Calculated properties

rev-vdW-DF2 predicts that Co(iPr-amd)2 adsorbed on Si-terminated CoSi2(111) precovered with 4.0 I per nm² (1.49 nm² cell, iPr-amd: N,N'-diisopropylacetamidinate) (remark: this method missed its lab check on clean surfaces; the clean surface was searched harder than the layer; it binds differently on the clean surface) has a change in adsorption energy from the clean surface (positive if weaker) of 1.06 eV.
rev-vdW-DF2 predicts that CH3OH on acac-precovered Ir(111) (1.9 acac/nm²) (1.61 nm² cell, acac: acetylacetonate) (remark: this method missed its lab check on clean surfaces; the clean surface's cell may differ in width) has a change in adsorption energy from the clean surface (positive if weaker) of -0.10 eV.